GeCuTe2 in #123 / DFT-PBE (remark: doubtful: it includes the strain energy of another functional's geometry) / formation energy per atom 0.06 eV atom⁻¹
Ba2AlTaO6 in P4/mmm / revPBE / volume 13.3 Å^3/atom
In2GaBi3 in #156 / DFT-PBE / density ρ 6.737 g/cm³ / average nearest-neighbor distance ⟨dNN⟩ 2.883 Å / lattice parameter a 4.755 Å / c lattice constant 23.32 Å / avg. NN distance at the Bi site (4 neighbors) 2.915 Å
Mn2TeSe2O8 in C2/c / DFT-r2SCAN / magnetic moment 0.00 μB per atom
Na4SSe in P4/mmm, +2% biaxial strain in the (001) plane, other dimensions held / DFT-PBEsol (remark: doubtful) / hole eff. mass (directional harmonic avg.) 0.825 m_0
Ag2CuSn in P21/m, +2.4% biaxial strain in the (001) plane / DFT-PBE (remark: doubtful) / E(ε) − E(0) 3.024 meV per atom
AuZn4Al5 in #8 / DFT-PBEsol / volume 16.9 Å^3/atom
LaBiAl2O6 in P4/nbm / DFT-PBEsol / electron band mass 0.59 m_0
Pd2Au2In3Sn in #38, +1.2% axial strain in the [001] direction / DFT (LDA) / volume 18.9 Å^3/atom
SrVP2 in #139 / DFT-PBEsol / volume 18.9 Å^3/atom
SiGe in #119 / DFT-PBE / N(E) within ~0.2 eV of EF 0.374 states/eV per atom / Fermi-surface average of vF 13.05 10⁵ m/s
wurtzite cadmium(II) sulfide in #186, (10-10) in-plane biaxial strain of +2%, no out-of-plane cell relaxation / Stillinger-Weber (force field) / E(ε) − E(0) 9.071 meV per atom / average in-plane normal stress (+ tensile, − compressive) 2.824 GPa
Sc2InAlN4 in #65, -2% axial strain in the [100] direction / MACE-MPA-0 (machine-learned potential) / volume 11.0 Å^3/atom
HfSnGe2O8 in #82, -1.6% axial strain in the [001] direction / DFT-PBEsol (remark: doubtful) / hole eff. mass (directional harmonic avg.) 4.629 m_0
Fe2Co4InSb in #166 / DFT-PBE (remark: without LO-TO splitting) / ω_max(Γ) 235 cm-1
Ta6PtAl in #115, at the lattice parameters of Mo6PtAl / DFT-PBEsol / average nearest-neighbor distance ⟨dNN⟩ 2.535 Å / avg. NN distance at the Ta site (14 neighbors) 2.873 Å